First-principles data

We ran ωB97M-V//ωB97X-D3(BJ) on gaseous RuBr(CO)4 (name: bromotetracarbonylruthenium) (remark: not checked against measurements) and found that its vertical ionization energy is 7.81 eV, its adiabatic ionization energy is 7.50 eV, its vertical electron affinity is 2.12 eV, its adiabatic electron affinity is 2.67 eV and its anion vertical detachment energy is 3.74 eV.